First-principles data

Compound & Space group & Method & Result & expt. \\
\hline
Mn(N$_{2}$H$_{5}$)Cl$_{3}$·2H$_{2}$O & P2$_{1}$/c & r2SCAN+U+rVV10 shifted to the HSE06 gap & photon energy hν at the 1 per micron onset of direct absorption 5.92 eV; calculated onset–gap separation (E$_{onset}$ − E$_{gap}$) 0.35 eV; photon energy hν at the 10 per micron onset of direct absorption 7.14 eV; direct absorption coefficient at 589 nm 0.00 per μm; η$_{max}$ of an ideal 0.5 μm thick solar cell (direct transitions only) 0.0 % & - \\
KZr$_{2}$Se$_{6}$ & Immm & r2SCAN+rVV10 & V$_{zz}$ at the K nucleus -1.66 ×10²¹ V/m²; EFG asymmetry parameter η at the K site 0.28; magnitude of C$_{Q}$(K) 2.42 MHz; highest ν$_{NQR}$(K) 1.23 MHz; V$_{zz}$ at the Zr nucleus 0.75 ×10²¹ V/m²; EFG asymmetry parameter η at the Zr site 0.33 & - \\
WFePd$_{6}$ & P4/mmm & r2SCAN meta-GGA & Drude plasma frequency 2.34 eV; RMS Fermi velocity 2.50 ×10⁵ m/s; ρλ 25.8 ×10⁻¹⁶ Ω m²; lowest free-carrier plasma energy 1.74 eV; Drude plasma energy (maximum over directions) 2.59 eV; resistivity × MFP along the best axis 21.2 ×10⁻¹⁶ Ω m² & - \\
PdSiF$_{6}$ & R$\bar{3}$ & r2SCAN meta-GGA & electron mass m* in the basal (ab) plane 23 m_e; m$_{e}$*[001] 9.5 m_e & - \\
Cu$_{3}$Au$_{12}$In & P4/mmm & r2SCAN meta-GGA & Drude plasma frequency 6.92 eV; RMS Fermi velocity 10.3 ×10⁵ m/s; ρλ 10.9 ×10⁻¹⁶ Ω m²; lowest free-carrier plasma energy 6.70 eV; Drude plasma energy (maximum over directions) 7.02 eV; resistivity × MFP along the best axis 10.6 ×10⁻¹⁶ Ω m² & - \\
ThTl$_{3}$ & Pm$\bar{3}$m & r2SCAN meta-GGA & Re(ε) at 633 nm -15; ε$_{2}$ at 633 nm 18 & - \\
Y5CS4 & I4/mmm & r2SCAN meta-GGA & average partial charge on yttrium by Bader partitioning 1.77 e; average partial charge on carbon by Bader partitioning -2.29 e; average partial charge on sulfur by Bader partitioning -1.64 e & - \\
Ca$_{3}$Ag$_{2}$Ge$_{4}$ & C2/m & r2SCAN meta-GGA & average QTAIM atomic volume of Ca 14.5 Å3; average QTAIM atomic volume of Ag 25.5 Å3; average QTAIM atomic volume of Ge 27.5 Å3 & - \\
NaCaDyF$_{6}$ & P3 & r2SCAN meta-GGA & basal-plane hole effective mass 12 m_e; hole effective mass along the c axis 5.6 m_e & - \\
Ba$_{3}$LuRuIrO$_{9}$ & P6$_{3}$mc & r2SCAN meta-GGA & average partial charge on barium by Bader partitioning 1.61 e; average partial charge on lutetium by Bader partitioning 2.17 e; average partial charge on ruthenium by Bader partitioning 1.97 e; average partial charge on iridium by Bader partitioning 1.74 e; average partial charge on oxygen by Bader partitioning -1.19 e & - \\
FeSe2 & Pa-3 & r2SCAN meta-GGA & energy spacing of the two uppermost valence bands 0.00 eV & - \\
FeCrTeO$_{6}$ & P4$_{2}$nm & HSE06 hybrid DFT & calculated energy band gap 2.84 eV & - \\
Tl$_{6}$MgI$_{2}$Br$_{6}$ & Fm$\bar{3}$m & r2SCAN+rVV10 & V$_{zz}$ at the Tl nucleus 11.2 ×10²¹ V/m²; EFG asymmetry parameter η at the Tl site 0.87; V$_{zz}$ at the Mg nucleus 0.00 ×10²¹ V/m²; V$_{zz}$ at the I nucleus 0.00 ×10²¹ V/m²; V$_{zz}$ at the Br nucleus 4.58 ×10²¹ V/m²; EFG asymmetry parameter η at the Br site 0.00 & - \\
Ta$_{2}$W$_{5}$Mo$_{5}$ & C2/m & r2SCAN meta-GGA & R at λ = 450 nm 55 %; R at λ = 550 nm 56 %; R at λ = 633 nm 59 %; R at λ = 650 nm 59 % & - \\
K$_{5}$IO$_{6}$ & C2/m & r2SCAN + SOC & energy separation of the spin-split valence bands 0.00 meV; valence-band spin-splitting constant 0.00 eV Å; conduction band spin-splitting energy 0.00 meV; conduction-band spin-splitting constant α 0.00 eV Å & - \\
FeAgAl$_{2}$ & P4/mmm & r2SCAN meta-GGA & absorption cross section per unit volume of a small sphere in water from 400 to 700 nm 15 μm²/μm³; absorption cross section per unit volume of a small sphere in water from 700 to 1350 nm 6.4 μm²/μm³ & - \\
ScPd2Si2 & P4/nmm & r2SCAN meta-GGA & E$_{form}$ -0.78 eV atom⁻¹ & - \\
Rb$_{2}$TlNpF$_{8}$ & I$\bar{4}$m2 & r2SCAN+U & Rb 4p electron count per atom (filled states) 6.0; DOS-weighted average of E − E$_{VBM}$ over occupied Rb 4p states -7.94 eV; Tl 6s electron count per atom (filled states) 1.9; DOS-weighted average of E − E$_{VBM}$ over occupied Tl 6s states -1.69 eV; Tl 6p electron count per atom (filled states) 0.4; DOS-weighted average of E − E$_{VBM}$ over occupied Tl 6p states -3.13 eV & - \\
C3H5CdNO2S & P212121 & HSE06 hybrid DFT & calculated direct gap E$_{g}$^dir 4.93 eV; calculated E$_{g}$ (with SOC) 4.52 eV & - \\
LaCo2Zn & R-3m & r2SCAN meta-GGA & R at λ = 450 nm 53 %; R at λ = 550 nm 58 %; R at λ = 633 nm 59 %; R at λ = 650 nm 60 % & - \\
zinc sulfide (ZnS) & P3m1 & r2SCAN meta-GGA & n-type DOS effective mass 0.20 m_e; electron effective density of states (Nc) at room temperature 2.3e+18 cm⁻³; energy offset of the second conduction band from the first 0.02 eV; hole effective mass 1.3 m_e; m$_{dh}$* 1.8 m_e; N$_{v}$ at room temperature 6e+19 cm⁻³ & ZnS (wurtzite, P63mc): hole mass 0.6 m_e \\
Fr$_{2}$SnTeS$_{2}$ & C2/m & r2SCAN+rVV10 & E$_{form}$ -1.02 eV atom⁻¹ & - \\
Co$_{2}$GaGe & Fm$\bar{3}$m & r2SCAN meta-GGA & logarithmic derivative of the magnetic moment with respect to volume 1.14; incompressibility K 182 GPa & - \\
Mg$_{2}$Pd$_{5}$Ag & Pbam & r2SCAN meta-GGA & average partial charge on magnesium by Bader partitioning 1.62 e; average partial charge on palladium by Bader partitioning -0.60 e; average partial charge on silver by Bader partitioning -0.24 e & - \\
iron monosilicide (FeSi) & C2/m & r2SCAN meta-GGA & maximum spin moment within an atomic sphere 1.65 μ_B & - \\
C4H4BaO6 & P21/c & r2SCAN + SOC & energy separation of the spin-split valence bands 0.00 meV; valence-band spin-splitting constant 0.00 eV Å; conduction band spin-splitting energy 0.00 meV; conduction-band spin-splitting constant α 0.00 eV Å & - \\
EuGaF$_{6}$ & Fm$\bar{3}$m & r2SCAN meta-GGA & V/N 17.4 Å³/atom & - \\
Y2Pd3Cu2 & C2/m & r2SCAN meta-GGA & hyperbolic spectral bandwidth Δ(ħω) 0.00 eV; absorptive part ε$_{2}$ of the interband dielectric function averaged from 800 to 2500 nm 45 & - \\
CaCr$_{2}$(P$_{2}$O$_{7}$)$_{2}$ & P1 & r2SCAN+U & n-type DOS effective mass 6.7 m_e; electron effective density of states (Nc) at room temperature 4.3e+20 cm⁻³; separation between the lowest conduction band and the next one of the same spin 0.29 eV; hole effective mass 6.8 m_e; m$_{dh}$* 7.1 m_e; N$_{v}$ at room temperature 4.7e+20 cm⁻³ & - \\
KAu$_{3}$Sn$_{3}$ & Pmmn & r2SCAN meta-GGA & incompressibility 60 GPa & - \\
Ca2Cu4Ga3 & Cmce & r2SCAN meta-GGA & V/N 16.9 Å³/atom & - \\
Rh2BiSb & P21/c & r2SCAN meta-GGA & Drude plasma frequency 4.12 eV; RMS Fermi velocity 5.47 ×10⁵ m/s; ρλ 17.1 ×10⁻¹⁶ Ω m²; lowest free-carrier plasma energy 3.69 eV; Drude plasma energy (maximum over directions) 4.55 eV; resistivity × MFP along the best axis 13.7 ×10⁻¹⁶ Ω m² & - \\